According to HSE06//r2SCAN+rVV10, amorphous HfO2 with a starting OH coverage of 6.7 nm⁻² and an adsorbed HF loading of 6.7 nm⁻² (1.20 nm² surface cell) (remark: a rebuilt layer, which a real surface needn't reach; one patch of a glass that a learned potential made) has a shift of the vacuum level from the unmodified surface (against the potential deep in the slab) of 0.94 eV.
At the HSE06//r2SCAN+rVV10 level, the clean p(2×2)-reconstructed Si(100) surface with asymmetric (buckled) dimers after uptake of 13.5 H atoms/nm² (1.18 nm² surface cell) (remark: a rebuilt layer, which a real surface needn't reach; r2SCAN+rVV10 missed its lab check on level shifts) shows a shift of the vacuum level from the unmodified surface (against the potential deep in the slab) of -0.33 eV.